{"formula": "Cr2CN", "sg": "R-3m", "case": "spins alternating (0001) planes", "xc": "GGA-PBEsol", "magnetization M [Bohr magnetons per atom]": 0.00}
{"formula": "Pb3SSe2", "sg": "C2/m", "case": "+2.4% biaxial strain in the (001) plane", "xc": "r²SCAN+rVV10", "elastic strain energy [meV per atom]": 7.519, "direction-averaged in-plane stress σip (positive for tension) [GPa]": 1.748}
{"formula": "Ti3NbSi2Ge2", "sg": "Pmmm", "case": "at 4 GPa", "xc": "GGA-PBEsol", "cell volume per atom [Å³/atom]": 14.8}
{"formula": "FeWSn2", "sg": "P2_1", "case": "+2.4% biaxial strain in the (010) plane", "xc": "GGA-PBE", "unit-cell parameter a [angstrom]": 5.458, "b-axis length [angstrom]": 5.023, "unit-cell parameter c [angstrom]": 5.465, "calculated density [g/cc]": 10.60, "⟨dNN⟩ [angstrom]": 2.672, "smallest first-neighbour distance of tungsten [angstrom]": 2.785}
{"formula": "ordered GaP0.4As0.6", "sg": "Imm2", "case": "+2% uniaxial strain along [010]", "xc": "PET-OMAD-S (machine-learned potential)", "cell volume per atom [Å³/atom]": 21.8}
{"formula": "MoSSe", "sg": "Cm", "xc": "PBE+D3(BJ)", "cell volume per atom [Å³/atom]": 18.5}
{"formula": "P2Se3", "case": "2D sheet, +2% uniaxial strain in its plane, at right angles to a shortest lattice vector", "xc": "GGA-PBEsol", "in-plane strain perpendicular to the loading direction [%]": -1.711}
{"formula": "Ti", "sg": "Fm-3m", "experiment": "Ti (hcp, P63/mmc): bulk modulus 107 GPa (polycrystal)", "xc": "GGA-PBEsol", "bulk modulus B0 [GPa]": 114}